First-principles data

| Formula | Symmetry | System | Theory | Remark | Static permittivity |
|---|---|---|---|---|---|
| Sn3SiO8 | R-3 | +1.6% (0001) biaxial strain | PBEsol | doubtful | 26.3 |